Computed values

Compound, Space group, System, Method, Result
CaCrP₂O₇, #2, "(100) facet, outermost layer O, subsurface O, O and Ca", r2SCAN+U, occupied surface-state energy referenced to the valence band top 0.42 eV; depth of empty surface states below the conduction band minimum 0.92 eV; mean of the two principal surface stresses (tension positive) 2.4 N/m
PtVO₄, #109, "(110) facet, outermost layer 2 O, subsurface PtV, from the bulk band edges", r2SCAN, CBM depth below vacuum 5.82 eV
Ba3Sc2O6, I4/mmm, "neutral Sc vacancy, Sc-rich", r2SCAN, formation energy of the unrelaxed defect 14.84 eV
NbIr, #51, "(101) facet, outermost layer Ir, subsurface Nb", r2SCAN, outward displacement of the outermost Ir atoms relative to the slab centre -0.20 Å